Computed values

Task: estimate the LDA result for α-KrF2 (8 GPa).
Answer: average volume per atom 13.3 A^3/atom